DFT results

Q: What does r2SCAN molecular dynamics give for the recoil ejection of Cl from the surface of initially adsorbate-free Cu(111) slab with Cl added at an areal density of 4.6 nm⁻² (kick along the outward normal to the Cl atom, which has 3 Cl-Cu bonds to the surface and is outermost, 0.66 nm² cell at 0 K, one trajectory after a recoil of 3.74 eV)?
A: The upward displacement of the Cl atom at 13.36 fs is 0.58 Å, the upward displacement of the Cl atom at 25.07 fs is 1.02 Å, the upward displacement of the Cl atom at 42.01 fs is 1.55 Å, the upward displacement of the Cl atom at 63.47 fs is 2.08 Å and the upward displacement of the Cl atom at 85.17 fs is 2.52 Å.